Calculated properties

At the r²SCAN level, orthorhombic Tb2CuGe6 (space group No. 38) shows an electrons per atom (filled shells, Ge 4p) of 2.7 and a band centre from the Fermi level (filled shells, Ge 4p) of -3.52 eV. According to r²SCAN+U, triclinic Tl2HgPu3O12 (space group No. 2) has an electrons per atom (filled shells, Tl 6s) of 1.8, a band centre from the valence band top (filled shells, Tl 6s) of -2.59 eV, an electrons per atom (filled shells, Tl 6p) of 0.4, a band centre from the valence band top (filled shells, Tl 6p) of -2.38 eV, an electrons per atom (filled shells, Hg 5d) of 9.7 and a band centre from the valence band top (filled shells, Hg 5d) of -5.10 eV. According to r²SCAN, orthorhombic RhVO4 (space group No. 63) has an electrons per atom (filled shells, Rh 4d) of 7.2, a band centre from the valence band top (filled shells, Rh 4d) of -2.78 eV, an electrons per atom (filled shells, V 3d) of 3.0, a band centre from the valence band top (filled shells, V 3d) of -4.66 eV, an electrons per atom (filled shells, O 2p) of 4.8 and a band centre from the valence band top (filled shells, O 2p) of -4.44 eV. According to r²SCAN, LaSnGe (space group Cmcm) has an electrons per atom (filled shells, La 5d) of 2.1, a band centre from the Fermi level (filled shells, La 5d) of -2.24 eV, an electrons per atom (filled shells, La 4f) of 0.2, a band centre from the Fermi level (filled shells, La 4f) of -1.56 eV, an electrons per atom (filled shells, Sn 5s) of 1.5 and a band centre from the Fermi level (filled shells, Sn 5s) of -6.90 eV. At the r²SCAN+rVV10 level, monoclinic Rb6SeI2Br2 (space group No. 12) shows an electrons per atom (filled shells, Rb 4p) of 6.0, a band centre from the valence band top (filled shells, Rb 4p) of -11.02 eV, an electrons per atom (filled shells, Se 4p) of 5.4, a band centre from the valence band top (filled shells, Se 4p) of -0.07 eV, an electrons per atom (filled shells, I 5p) of 5.7 and a band centre from the valence band top (filled shells, I 5p) of -2.21 eV. According to r²SCAN, monoclinic Y4CNS2 (space group No. 10) has an electrons per atom (filled shells, S 3p) of 4.7 and a band centre from the Fermi level (filled shells, S 3p) of -4.84 eV. According to r²SCAN, Nb2Ru5GaB2 (space group P4/mbm) has an electrons per atom (filled shells, Ga 4p) of 2.2, a band centre from the Fermi level (filled shells, Ga 4p) of -3.51 eV, an electrons per atom (filled shells, B 2p) of 2.4 and a band centre from the Fermi level (filled shells, B 2p) of -4.42 eV. According to r²SCAN, SrCo3P2 (space group C2/m) has an electrons per atom (filled shells, Co 3d) of 8.0, a band centre from the Fermi level (filled shells, Co 3d) of -2.16 eV, an electrons per atom (filled shells, P 3p) of 4.0 and a band centre from the Fermi level (filled shells, P 3p) of -4.54 eV. At the r²SCAN+rVV10 level, orthorhombic La4GaNTe (space group No. 63) shows an electrons per atom (filled shells, Te 5p) of 4.3 and a band centre from the Fermi level (filled shells, Te 5p) of -4.07 eV. According to r²SCAN, Y3Ir4P4 (space group Immm) has an electrons per atom (filled shells, Y 4d) of 2.1, a band centre from the Fermi level (filled shells, Y 4d) of -3.31 eV, an electrons per atom (filled shells, Ir 5d) of 8.0, a band centre from the Fermi level (filled shells, Ir 5d) of -3.58 eV, an electrons per atom (filled shells, P 3p) of 3.6 and a band centre from the Fermi level (filled shells, P 3p) of -5.19 eV. According to r²SCAN+U+rVV10, monoclinic CsRb2VCl6 (space group No. 11) has an electrons per atom (filled shells, Cl 3p) of 5.6 and a band centre from the valence band top (filled shells, Cl 3p) of -2.10 eV. At the r²SCAN level, tetragonal Mn2Co4Zn2C (space group No. 139) shows an electrons per atom (filled shells, C 2p) of 3.6 and a band centre from the Fermi level (filled shells, C 2p) of -5.50 eV.